Simulation summary

PtNb2S4Se2 (C2/m), neutral Nb vacancy, 27-atom cell; DFT-HSE06; density of states within about 0.4 eV of the Fermi level 0.146 states/eV per atom
ScPtCu (I4mm, #107), (100) surface plane, 5.0 Å film; DFT-HSE06 (remark: doubtful: it includes the strain energy of another functional's geometry); surface energy 1.8 J/m2
CsScHgF6 (P312); SevenNet-0+D3(BJ) (machine-learned potential); elastic constant C44 10.38 GPa; Poisson's ratio (Hill average) 0.344
Ge2Si13C (Cm, #8), Sn_Si defect (site 13 of 13), 1 in 39; DFT-PBEsol; density of states within about 0.4 eV of the Fermi level 0.081 states/eV per atom
LaIrAs2 (R-3m), (11-20) surface, 4.1 Å film; DFT-PBEsol; density of states within about 0.2 eV of the Fermi level 0.810 states/eV per atom
V2Ru (P-3m1, #164), (10-10) surface plane, 10.9 Å film; DFT-r2SCAN; surface energy 3.2 J/m2
MnPd6Al (P4/mmm, #123), C_i[0] defect, 32-atom cell, from the pure elements; r2SCAN+rVV10 (remark: doubtful: it includes the strain energy of another functional's geometry); defect formation energy 1.1 eV
Ga2NP (Cm, #8), (010) surface plane, 3.5 Å film; DFT-HSE06; ionization energy 6.2 eV
Pb5Sn2Se7 (P-1, #2), Sb_Sn defect, 1 in 4; DFT-r2SCAN (remark: doubtful: it includes the strain energy of another functional's geometry); substitution energy 1.1 eV
Rb2GeBr2I2 (I4/mmm, #139), (100) surface plane, 13.6 Å film; DFT-HSE06; mean distance to the nearest neighbour 3.044 Å; distance between the film's outermost nuclei 11.20 Å; shortest distance between two atoms 2.600 Å
Ti2Ni (Fd-3m), Pd substituting for Ni, 1 in 8; DFT-HSE06 (remark: doubtful: it includes the strain energy of another functional's geometry); substitution energy -0.5 eV
CsCaHF2 (P4/mmm, #123), Na_Ca defect, 1 in 6; optB88-vdW (remark: doubtful: it includes the strain energy of another functional's geometry); substitution energy 4.3 eV
Nb2WCu2Al4 (Cm, #8); SevenNet-l3i5 (machine-learned potential); volume 15 Å³/atom
HfTiSnS6 (Cm); HSE06+D3; lattice constant a 13.58 Å; lattice constant b 3.552 Å; lattice constant c 8.580 Å; density 4.498 g/cm³; mean distance to the nearest neighbour 2.459 Å; β of the conventional cell 106.5 °
ZrPd2Cu (Pmmn, #59), (100) surface plane, 9.1 Å film; r2SCAN+rVV10; work function 4.4 eV
Y2Pd2Cu3 (C2/m, #12); PET-MAD-S 1.6 (machine-learned potential) (remark: without LO-TO splitting); top optical phonon 200 cm-1
TiPt5P (P4/mmm, #123), Ti_i[0] defect, 28-atom cell; r2SCAN+D3(BJ)-ATM; density of states within about 0.4 eV of the Fermi level 0.791 states/eV per atom
Pt4Pd3 (Immm, #71); DFT-r2SCAN; volume 15 Å³/atom
K3NaZn2Sn2 (Pm), neutral Na vacancy, 32-atom cell, from the pure elements; DFT-HSE06 (remark: doubtful: it includes the strain energy of another functional's geometry); defect formation energy 1.1 eV
HfIrAl2 (Cmcm), Ru substituting for Ir, 1 in 8; DFT-r2SCAN; density of states within about 0.4 eV of the Fermi level 0.467 states/eV per atom
La2Pd4As3Te (P-4m2, #115); DFT-r2SCAN; density of states within about 0.4 eV of the Fermi level 0.453 states/eV per atom
Hf2CoNi6 (C2/m, #12); DFT-PBEsol; volume 12 Å³/atom
SnH2F2 (P2_1, #4), 2D sheet, 1 layer; rVV10 (remark: doubtful: a label or description may not fit the structure that was computed); lattice constant a 5.032 Å; lattice constant b 5.201 Å
Ni3Sn-type UPt3, (0001) surface plane, 9.9 Å film; DFT-r2SCAN; net moment 0.5 μB/atom